| formula | method | activation barrier from the adsorbed reactant [eV] | energy of the transition state relative to the gas-phase reactant [eV] |
|---|---|---|---|
| loss of one H atom from adsorbed H2O to the surface, forming OH* and H*, on Al-terminated Al3Ti(110) | RPBE//rev-vdW-DF2 | 0.65 | 0.43 |